Computed values

bare TiSi2 (001) substrate (C54 phase), surface Ti atom (bonded to 6 Si, and to 2 O of the adsorbate; 0.1 Å above the adsorbate-free surface's top heavy atom) beside intact adsorbed RuO4, adsorbed at an areal density of 0.64/nm² / r²SCAN on r²SCAN+rVV10 geometries (remark: the thin slab distorts; the surface is metastable, as it has a lower form; partly dissociated, with a bond stretched by over 18%; at best metastable, as a reacted form is lower; a bond of the surface opens) / Ti Bader charge (ground state): 1.51 e / Bader charge of Ti with the core hole (hole charge included): 1.11 e
rutile TiO2 (#136), Hf atom occupying a Ti lattice site, charge 0, atom: Ti with 6 O at 1.92 to 2.01 Å, 3.0 Å from the defect / DFT-r2SCAN / net Bader charge on Ti in the ground state: 2.33 e / Δq_Bader(Ti) relative to the pristine bulk: -0.01 e
fully oxygen-covered TiN(111), with the O adatoms extending the N sublattice and a third of them carrying H, surface Ti atom (bonded to 3 O, and to 2 F and N of the adsorbate; 0.9 Å above the adsorbate-free surface's top heavy atom) beside reacted NF3 (split into F2N (on Ti) and F (on Ti)), adsorbed at an areal density of 1.08/nm² / r²SCAN on r²SCAN+rVV10 geometries (remark: an idealized termination; other products may be lower) / Ti Bader charge (ground state): 2.25 e / Bader charge of Ti with the core hole (hole charge included): 1.89 e